DFT results

An interstitial S atom (Sᵢ) in trinickel silicide (Ni₃Si) (Pm3̄m) (at 1 bar S₂, assuming no compound formation) was studied in r2SCAN+rVV10 on rescaled r2SCAN geometries (remark: not checked against measurements; the small cell strains the interstitial, raising its energy), where its base-10 logarithm of the solid solubility of sulfur at 100 °C in atoms per matrix atom equals -52.7, its base-10 logarithm of the solid solubility of sulfur at 400 °C in atoms per matrix atom equals -31.2 and its base-10 logarithm of the solid solubility of sulfur at 800 °C in atoms per matrix atom equals -21.2.